Task: estimate the DFT (PBEsol) result for La6AuAg2 [P-3m1].
Answer: density of states within about 0.2 eV of the Fermi level 1.011 states/eV per atom

Q: What does DFT (PBEsol) give for RhCo3Ni2 [No. 156]?
A: The density of states within about 0.2 eV of the Fermi level is 1.202 states/eV per atom, the spin polarisation near the Fermi level is -44.47 %, the shear modulus (Hill average) is 110.3 GPa, the Young's modulus (Hill average) is 287.2 GPa, the elastic constant C11 is 409.2 GPa and the elastic constant C12 is 177.7 GPa.

Task: estimate the hybrid DFT (HSE06) result for a (100)-oriented film of SrMnSi (slab thickness of about 10 Å, indexed in the ordered cell, Sr atoms nearest the surface replaced with Ba).
Answer: density of states within about 0.2 eV of the Fermi level 0.296 states/eV per atom, spin polarisation near the Fermi level 9.49 % and largest spin moment on one atom 3.448 μB

Task: estimate the hybrid DFT (HSE06) result for Sr2IrN2 [No. 139].
Answer: density of states within about 0.2 eV of the Fermi level 0.565 states/eV per atom